Calculated properties

compound  symmetry  system  theory  remark  result
gallium zinc oxide (amorphous, 1 Ga per 1 Zn)  -  Ga atom (bonded to 4 O; 3.05 Å from the defect) at an O vacancy (charge 0; the missing O was bonded to 2 Ga and 1 Zn; nearest metals Ga at 1.7 Å, Zn at 1.9 Å, Ga at 2.9 Å, Ga at 3.0 Å and Ga at 3.6 Å)  LAK on r2SCAN geometries  such values missed their lab check; a learned potential made the glass; includes a lasting rearrangement of the glass  ⁷¹Ga QCC (C_Q) -18.7 MHz
bixbyite In2O3  Ia-3  Be_In defect, charge +1, spin 1, on the In site with 6 O at a mean 2.19 Å, about C1 symmetry, nucleus: In with 6 O at 2.14 to 2.32 Å, 2.24 Å from the atom with the most spin  r2SCAN on HSE06 geometries  a lower, rearranged state exists; the sign means little, as η is near 1  NQCC of ¹¹⁵In 169 MHz
N2O* → NO* + N* step on the (111) facet of Rh precovered with 1.3 hfac per nm²  -  1.57 nm² cell, hfac: hexafluoroacetylacetonate  RPBE//rev-vdW-DF2  the clean surface's cell may differ in width  coverage-induced shift of the transition-state energy from its clean-surface value, both relative to the gas phase 0.19 eV
alpha-Al2O3  -  Pt_i defect, charge +4, atom: Pt with 6 O at 1.98 Å and 2 Al at 2.37 Å, part of the defect  r2SCAN ΔSCF  such values missed their lab check, which had only other elements; metastable, as the same atoms form a lower defect  Pt 4f XPS chemical shift vs. Pt on the Al site (q = +1) 2.18 eV; initial-state contribution to the Pt 4f core-level shift relative to substitutional Pt on the Al site in charge state +1 2.28 eV; final-state contribution to the Pt 4f core-level shift relative to Pt on the Al site in charge state +1 -0.10 eV